Computed values

1. SrYCu$_{2}$ (Amm2, No. 38): r2SCAN real relative permittivity (n² − k²) at 633 nm -9.7, imaginary part of the dielectric function at 633 nm 9.2
2. CsBiGeTe$_{3}$ (P2$_{1}$/m, No. 11): r2SCAN+rVV10 theoretical lowest direct energy gap with spin–orbit effects 0.82 eV
3. β-brass (CuZn) (Pm-3m): r2SCAN modulus of elasticity in shear 40.8 GPa, E 111 GPa, transverse contraction ratio 0.36, theoretical density 8.61 g cm⁻³, bulk modulus of elasticity 136 GPa, elastic anisotropy index Aᵁ 12; vs observed: shear modulus 36.9 GPa (298 K, Hill average of single-crystal elastic constants, ultrasonic), Poisson's ratio 0.356 (298 K, adiabatic, Hill average of single-crystal elastic constants, ultrasonic), density 8.32 g/cm³ (zhanghengite, calculated from X-ray cell), bulk modulus 116.2 GPa (298 K, adiabatic); CuZn (bcc): Young's modulus 98.067 GPa (polycrystal)
4. NbNi$_{2}$Pt$_{6}$ (C2/m, No. 12): r2SCAN Nb 4d PDOS per atom integrated over occupied states 4.1, normalized first moment of the occupied Nb 4d projected density of states about E$_{F}$ -3.92 eV, Ni 3d PDOS per atom integrated over occupied states 8.8, normalized first moment of the occupied Ni 3d projected density of states about E$_{F}$ -1.87 eV, Pt 5d PDOS per atom integrated over occupied states 8.9, normalized first moment of the occupied Pt 5d projected density of states about E$_{F}$ -3.72 eV
5. KRhPaS$_{3}$ (Cmcm, No. 63): r2SCAN Rh 4d partial density of states at the Fermi level per eV per Rh atom 0.53, Pa 6d partial density of states at the Fermi level per eV per Pa atom 0.032, Pa 5f partial density of states at the Fermi level per eV per Pa atom 0.17, S 3p partial density of states at the Fermi level per eV per S atom 0.065
6. Zr$_{5}$Al$_{3}$ (I4/mcm, No. 140): r2SCAN magnetic moment per atom 0.32 μB per atom
7. SrCuZnAl (R3m): r2SCAN density of states at the Fermi energy 0.39 per eV per atom
8. CrMnFeAl (R3m, No. 160): r2SCAN product of resistivity and electron mean free path along the least favourable axis 99.3 ×10⁻¹⁶ Ω m²